## a-GaZnO (Ga:Zn = 1:1), O atom (bonded to 1 Ga and 3 Zn at 1.85 to 2.12 Å), quenched structure 8, no defects
r²SCAN with semicore states results
remark: such values missed their lab check; a learned potential made the glass; the sign means little, as η is near 1
¹⁷O C_Q: 2.54 MHz

## the reaction SiH3N(CH3)2* → N(CH3)2* + SiH3* on Si-terminated TaSi2(10-12) precovered with 15.7 F per nm², 1.53 nm² cell
r²SCAN+rVV10//rev-vdW-DF2 results
remark: the same calculation in rev-vdW-DF2 missed its lab check on clean surfaces' barriers; the layer has a lower arrangement that the search missed; the barrier may be too high, as the path starts above the reactants' lowest state; the surface itself rearranges; counts from the reactant's rearranged layer; the top may be too high, as its layer is in a higher form than the reactant's; the search may have missed a lower arrangement of the layer; may include a further rebuilding of the surface; only an estimate, as no saddle converged
apparent activation barrier, referenced to the gas-phase reactant: 1.21 eV

## beta-Si3N4 in P63/m, Ge on Si's site next to interstitial H, net spin 1 μB at charge -2 and 0 μB at charge -3, in a metastable form at charge -2
HISS results
remark: it has rearranged away from the named sites; one charge is never the lowest (negative U); the pair isn't bound at some charges; this method missed its lab check
E(2-/3-) - E_VBM: 5.17 eV
E_CBM - E(2-/3-): 1.46 eV

## α-aluminium oxide, Ge_Al–Ge_Al complex, charge +1, spin 1/2, about C3 symmetry, nucleus: O with 2 Al at 1.85 to 1.88 Å and 1 Ge at 1.93 Å, 2.25 Å from the atom with the most spin, mean of 3 alike
HSE06 results
remark: this charge is never the stable one; the sign means little, as η is near 1
¹⁷O quadrupolar coupling constant CQ: 3.27 MHz
asymmetry parameter of the electric-field-gradient (EFG) tensor: 0.91

## MgO (magnesia), Ga_Mg–N_O complex, charge +1, spin 1/2, about C2v symmetry, nucleus: Mg with 5 O at 2.04 to 2.13 Å and 1 N at 2.17 Å, 2.17 Å from the atom with the most spin, mean of 4 alike
DD-PBE0 on HSE06 geometries results
remark: the isotropic part lacks core polarization
²⁵Mg Fermi contact term a_iso: -0.70 MHz
axial component b of the ²⁵Mg hyperfine tensor (A∥ = A_iso + 2b): -1.04 MHz

## elementary step CHCHCCH(O)CH2CHCC* + * → CHCHCCHO* + CH2CHCC* on Rh(100)
optB88-vdW//rev-vdW-DF2 results
remark: the same calculation in rev-vdW-DF2 missed its lab check
forward barrier Ea,fwd, referenced to the adsorbed reactant: 0.61 eV

## a-GaZnO (Ga:Zn = 2:1), H atom (of a hydroxyl; nearest O at 0.969 and 2.23 Å; its O has Ga at 1.88 Å (which has 5 O), Zn at 2.01 Å (3 O)) at interstitial H (charge -1; as a hydroxyl; nearest metals Ga at 2.4 Å, Zn at 2.5 Å, Zn at 3.1 Å, Ga at 3.1 Å and Zn at 3.2 Å)
LAK on r²SCAN geometries results
remark: such values missed their lab check, which had only other elements; a learned potential made the glass; it may ionize in a larger cell; metals trap two of the electrons
quadrupolar coupling C_Q(²H): 0.288 MHz
EFG tensor asymmetry: 0.06

## reaction Ru(hfac)2(CO)2* + O* → Ru(hfac)2(CO)* + CO2* on Ru(0001) precovered with 5.0 O per nm², 1.59 nm² cell, hfac: hexafluoroacetylacetonate
rev-vdW-DF2 results
remark: this method missed its lab check on clean surfaces' barriers; the barrier may be too high, as the path starts above the reactants' lowest state; a lower path, on which other bonds change too, may exist
activation barrier from reactants adsorbed at infinite separation: 1.92 eV

## amorphous In-Zn oxide (In:Zn = 1:2), Zn atom (bonded to 4 O; 3.34 Å from the defect) at an O vacancy (charge +2; the missing O was bonded to 2 In and 2 Zn; nearest metals Zn at 2.2 Å, In at 2.5 Å, Zn at 2.6 Å, In at 2.6 Å and Zn at 3.3 Å)
r²SCAN results
remark: such values missed their lab check; a learned potential made the glass
C_Q (e²qQ/h) of ⁶⁷Zn: 22.9 MHz
EFG tensor asymmetry: 0.87

## V_O + F near the interface of a-Hf0.5Zr0.5O2 on a-SiO2, 0.3 Å from interface 1 on the amorphous Hf0.5Zr0.5O2 side
r²SCAN results
remark: one site in one model; includes a wider rearrangement of the stack; its depth differs with its charge; the same calculation in HSE06 missed its lab check
(+1/-1) charge transition level above the a-Hf0.5Zr0.5O2 VBM: 3.20 eV

## ordered Hf0.5Zr0.5O2 in Pc, La_Zr–H_i complex, defect with net charge 0 in the polar orthorhombic polymorph, (001) planes occupied alternately by hafnium and zirconium
r²SCAN results
Bader partial charge q on one hafnium atom lying 3.8 Å from the defect center: 2.64 e
Bader partial charge q on one zirconium atom lying 4.0 Å from the defect center: 2.66 e
Bader partial charge q on one oxygen atom lying 4.7 Å from the defect center: -1.34 e
Bader partial charge q on one oxygen atom lying 4.9 Å from the defect center: -1.34 e

## Ge diffusion along the Rh(111)/Al-terminated α-Al2O3(0001) coincidence interface, periodic interface cell with 3:1 surface cells, 30° between the lattices, Al2O3 strain -2.2% × -2.2%
r²SCAN results
remark: this method missed its lab check; an idealized interface; the cell's two interfaces act on each other across the thin layer
solute segregation energy from the preferred site in bulk rhodium (negative for binding): -0.35 eV